Simulation summary

* HfAuAl in P-62m: v2-sregTM N(E) within ~0.2 eV of E<sub>F</sub> 0.353 states/eV per atom
* AlH<sub>6</sub>Nd in R-3m, #166: DFT (PBEsol) N(E) within ~0.2 eV of E<sub>F</sub> 0.968 states/eV per atom, DOS spin polarization near E<sub>F</sub> 100 %, highest spin moment of any atom 2.883 Bohr magnetons
* ordered Hf<sub>0.5</sub>Zr<sub>1.5</sub>S<sub>3</sub> in C2/m, #12: optB88-vdW N(E) within ~0.2 eV of E<sub>F</sub> 0.475 states/eV per atom
* Rh5Cu in P4/mmm, (110) surface, 5.7 Å film: HSE06 hybrid DFT N(E) within ~0.2 eV of E<sub>F</sub> 0.981 states/eV per atom
* S<sub>4</sub>SnY<sub>5</sub> in I4/m, #87, (110)-oriented surface, 12.5 Å thick film: DFT (PBEsol) N(E) within ~0.2 eV of E<sub>F</sub> 0.400 states/eV per atom
* AlB2-type ScZn<sub>2</sub>, (11-20)-oriented surface, 4.3 Å thick film: r2SCAN+rVV10 N(E) within ~0.2 eV of E<sub>F</sub> 1.039 states/eV per atom
* InSnZn in F-43m, #216, (110)-oriented surface, 18.6 Å thick film: r2SCAN+rVV10 N(E) within ~0.2 eV of E<sub>F</sub> 0.434 states/eV per atom
* Mo<sub>4</sub>TaTi<sub>2</sub>W<sub>2</sub> in C2/m, #12, (001)-oriented surface, 20.1 Å thick film: HSE06 hybrid DFT N(E) within ~0.2 eV of E<sub>F</sub> 0.649 states/eV per atom
* CuGe<sub>2</sub>IrLa in I-4m2, #119, (100)-oriented surface, 6.3 Å thick film: r2SCAN+SOC N(E) within ~0.2 eV of E<sub>F</sub> 0.470 states/eV per atom
* RuCoCu2Al6 in P3m1, (11-20) surface, 4.1 Å film: WC N(E) within ~0.2 eV of E<sub>F</sub> 0.685 states/eV per atom
* Ag<sub>4</sub>Ba<sub>3</sub>La in P4/mmm, #123, (110)-oriented surface, 8.3 Å thick film: HSE06 hybrid DFT N(E) within ~0.2 eV of E<sub>F</sub> 0.843 states/eV per atom
* OPRhY in P4/nmm, #129, (101)-oriented surface, 10.5 Å thick film: WC N(E) within ~0.2 eV of E<sub>F</sub> 0.151 states/eV per atom
* FeSi in Pm-3m, (110) surface, 9.7 Å film: WC N(E) within ~0.2 eV of E<sub>F</sub> 0.519 states/eV per atom
* YNi2Ge in P63/mmc: DFT-LDA N(E) within ~0.2 eV of E<sub>F</sub> 0.656 states/eV per atom
* CePd2Si2(100) slab in #139, film thickness 6.2 Å: DFT (PBEsol) (remark: doubtful) N(E) within ~0.2 eV of E<sub>F</sub> 1.979 states/eV per atom
* NiRh<sub>4</sub>Si<sub>2</sub> in R-3m, #166, (10-11)-oriented surface, 10.3 Å thick film: vdW-DF-C09 N(E) within ~0.2 eV of E<sub>F</sub> 0.930 states/eV per atom, DOS spin polarization near E<sub>F</sub> -23.29 %, highest spin moment of any atom 0.465 Bohr magnetons
* hR24-WB3 in R-3m: mBEEF N(E) within ~0.2 eV of E<sub>F</sub> 0.087 states/eV per atom
* Ag<sub>2</sub>BaSn<sub>2</sub> in I4/mmm, #139, (100)-oriented surface, 4.8 Å thick film: MS-B86bl N(E) within ~0.2 eV of E<sub>F</sub> 0.807 states/eV per atom
* Ta7Ir6 in R-3m, (10-11) surface, 13.4 Å film: HSE03 N(E) within ~0.2 eV of E<sub>F</sub> 0.791 states/eV per atom
* Ag<sub>3</sub>Cu<sub>2</sub> in I4/mmm, #139, (110)-oriented surface, 4.0 Å thick film: DFT (PBEsol) (remark: doubtful) N(E) within ~0.2 eV of E<sub>F</sub> 0.275 states/eV per atom
* Mg5Au4Ge in P4/mmm, (101) surface, 9.5 Å film: HSE06 hybrid DFT (remark: doubtful) N(E) within ~0.2 eV of E<sub>F</sub> 0.237 states/eV per atom
* Ba2CuO3 in Immm: r2SCAN-L N(E) within ~0.2 eV of E<sub>F</sub> 0.120 states/eV per atom
* FeAl6Si2 in P-62m: PBEsol+SOC N(E) within ~0.2 eV of E<sub>F</sub> 0.320 states/eV per atom
* LuCo2Ge2 in I4/mmm, (100) surface, 7.7 Å film: r2SCAN+rVV10 N(E) within ~0.2 eV of E<sub>F</sub> 0.726 states/eV per atom
* Hf<sub>2</sub>InRh<sub>2</sub> in P4/mbm, #127, (100)-oriented surface, 11.3 Å thick film: BLYP (remark: doubtful) N(E) within ~0.2 eV of E<sub>F</sub> 0.531 states/eV per atom
* Ba2CaFeO6 in Fm-3m, (110) surface, 8.7 Å film: r2SCAN meta-GGA N(E) within ~0.2 eV of E<sub>F</sub> 0.294 states/eV per atom, DOS spin polarization near E<sub>F</sub> -99.84 %, highest spin moment of any atom 2.523 Bohr magnetons
* MgLa2Cu2 in P4/mbm: optPBE-vdW N(E) within ~0.2 eV of E<sub>F</sub> 0.941 states/eV per atom
* CuHfSi<sub>2</sub> in P4/nmm, #129, (100)-oriented surface, 9.1 Å thick film: r2SCAN meta-GGA N(E) within ~0.2 eV of E<sub>F</sub> 0.456 states/eV per atom
* 1T-tantalum disulfide in P-3m1, #164, nanosheet, 5-layer: r2SCAN meta-GGA N(E) within ~0.2 eV of E<sub>F</sub> 0.514 states/eV per atom
* BaGa<sub>3</sub>Mg in I-4m2, #119: OFR2 N(E) within ~0.2 eV of E<sub>F</sub> 0.351 states/eV per atom
* MgN<sub>2</sub>V in R-3m, #166, (10-10)-oriented surface, 4.2 Å thick film: r2SCAN+D3(BJ)-ATM N(E) within ~0.2 eV of E<sub>F</sub> 0.256 states/eV per atom, DOS spin polarization near E<sub>F</sub> 99.14 %, highest spin moment of any atom 1.077 Bohr magnetons
* Al<sub>2</sub>HfSc<sub>4</sub> in R-3m, #166, (11-20)-oriented surface, 9.6 Å thick film: HSE06 hybrid DFT N(E) within ~0.2 eV of E<sub>F</sub> 0.666 states/eV per atom